First-principles data

rev-vdW-DF2 gives LiMg6MnO8 (P4/mmm, tetragonal) (remark: doubtful: the average over energy may be far from the value at the Fermi level itself, and can even change the other way) a spin polarization P close to the Fermi level of 36.37 %.